{"formula": "Cs2N3Cl", "sg": "P4/mbm", "xc": "hybrid DFT (HSE06)", "remark": "doubtful", "CBM effective mass [m_0]": 0.69}
{"formula": "CsNa2P", "sg": "Fm-3m", "xc": "hybrid DFT (HSE06)", "remark": "doubtful", "CBM effective mass [m_0]": 0.33}
{"formula": "Ca3SiO5", "sg": "I4/mcm", "xc": "DFT (PBEsol)", "remark": "doubtful", "CBM effective mass [m_0]": 1.30}
{"formula": "MgHCl", "sg": "P63/mmc", "case": "+1.5% biaxial strain in the (11-20) plane", "xc": "GLLB-SC", "CBM effective mass [m_0]": 0.49}
{"formula": "LiLuNiSi", "sg": "F-43m", "xc": "DFT (PBEsol)", "CBM effective mass [m_0]": 0.67}
{"formula": "InAlWO6", "sg": "P-31c", "case": "+2.4% (11-20) biaxial strain, out-of-plane dimension fixed", "xc": "DFT (r2SCAN)", "CBM effective mass [m_0]": 0.93}
{"formula": "Ca5P8", "sg": "C2/m", "case": "+1% biaxial strain in the (001) plane", "xc": "MVS", "CBM effective mass [m_0]": 0.50}
{"formula": "gahnite (ZnAl2O4)", "case": "-1% [110] uniaxial strain", "xc": "DFT (r2SCAN)", "CBM effective mass [m_0]": 0.37}
{"formula": "Ag3AuS2", "sg": "R32", "xc": "HSE12s", "CBM effective mass [m_0]": 0.42}
{"formula": "Cs3K2AuP2", "sg": "R-3m", "xc": "DFT (PBEsol)", "remark": "doubtful", "CBM effective mass [m_0]": 0.24}
{"formula": "LuScTa2N4O2", "sg": "Fmm2", "xc": "DFT (PBEsol)", "CBM effective mass [m_0]": 0.51}
{"formula": "Hf2ZrTiO8", "sg": "P-42m", "case": "+1% (001) biaxial strain, out-of-plane dimension fixed", "xc": "DFT (r2SCAN)", "remark": "doubtful", "CBM effective mass [m_0]": 2.03}